{"compound": "tetragonal Al11Ti5", "space_group": "P4mm", "system": "under uniaxial strain of +2.4% in the [110] direction", "method": "r2SCAN meta-GGA", "mean transverse strain ε_trans [%]": -0.443}
{"compound": "hexagonal In3Cu2Y3", "space_group": "P-62m", "method": "WC", "average DOS within approximately ±0.2 eV of the Fermi level [states/eV per atom]": 0.600}
{"compound": "Ba2PtCu", "space_group": "R3m", "system": "-1.5% biaxial strain in the (0001) plane", "method": "DFT (PBEsol)", "average DOS within approximately ±0.2 eV of the Fermi level [states/eV per atom]": 0.956, "average band velocity magnitude at E_F [10⁵ m/s]": 2.870, "energy difference ΔE with respect to the unstrained lattice [meV/atom]": 4.202, "avg. in-plane stress (+ = tension) [GPa]": -1.173}
{"compound": "cubic HfAg2SO6", "space_group": "Fm-3m", "system": "pressurized to 10 GPa", "method": "HLE17", "effective mass of electrons [mₑ]": 0.53}
{"compound": "monoclinic PbRb2Cl4", "space_group": "C2/m", "method": "PBE0", "calculated min. direct gap [eV]": 5.184}
{"compound": "Mo2O2ICl7", "space_group": "P1", "system": "at 0.5 GPa", "method": "DFT-LDA", "effective mass of electrons [mₑ]": 1.32}
{"compound": "tetragonal AlFe2Ti", "space_group": "P4/mmm", "method": "WC", "average DOS within approximately ±0.2 eV of the Fermi level [states/eV per atom]": 1.253, "average band velocity magnitude at E_F [10⁵ m/s]": 1.918, "spin polarization around the Fermi energy [%]": -18.02, "maximum atom-resolved spin moment [μ_B]": 0.129}
{"compound": "orthorhombic SnPb3S4", "space_group": "Pmn21", "method": "DFT (PBEsol)", "enthalpy of formation [eV atom⁻¹]": -0.5}
{"compound": "rhombohedral Ag2Co3Nb2", "space_group": "R3m", "method": "MACE-MPA-0 (machine-learned potential)", "elastic constant C44 [GPa]": 33.67, "Poisson's ratio (Voigt–Reuss–Hill average)": 0.406, "longitudinal wave velocity of the polycrystalline aggregate [km/s]": 4.393, "speed of sound (shear waves, polycrystal) [km/s]": 1.748, "Debye temperature from elastic wave velocities [K]": 237.6}
{"compound": "cubic BiBaK", "space_group": "F-43m", "method": "LAK", "calculated min. direct gap [eV]": 1.392}
{"compound": "Ca4N2ClI", "space_group": "R-3m", "method": "DFT (PBEsol)", "average volume per atom [Å³/atom]": 20}
{"compound": "trigonal Sn4Ru6Pd", "space_group": "P3m1", "system": "pressurized to 3 GPa", "method": "DFT (PBEsol)", "volumetric change [%]": -1.475}
{"compound": "Ca2Rh", "space_group": "I4/mcm", "method": "optB88-vdW", "enthalpy of formation [eV atom⁻¹]": -0.5}
{"compound": "orthorhombic Fe3Mn5", "space_group": "Cmmm", "method": "DFT (PBEsol)", "magnetic moment [μB/atom]": 0.0}
{"compound": "trigonal BaGe4O9", "space_group": "P321", "system": "(11-20) in-plane biaxial strain of +1.6%, no out-of-plane cell relaxation", "method": "r²SCAN+rVV10", "energy difference ΔE with respect to the unstrained lattice [meV/atom]": 4.889, "avg. in-plane stress (+ = tension) [GPa]": 3.613}
{"compound": "trigonal Ga3B3As4Sb2", "space_group": "P3m1", "method": "r2SCAN meta-GGA", "average volume per atom [Å³/atom]": 20}